RPBE//rev-vdW-DF2 run on reaction Co(iPr-dad)2* → Co(iPr-dad)* + iPr-dad* on Si-terminated CoSi2(111) precovered with 4.0 I per nm², 1.49 nm² cell, iPr-dad: 1,4-diisopropyl-1,4-diazabutadiene (remark: the path may rise further; only an estimate, as no saddle converged; the reactant is unbound in this method, so this means little) finished: barrier height from the adsorbed reactant to the transition state = 2.67 eV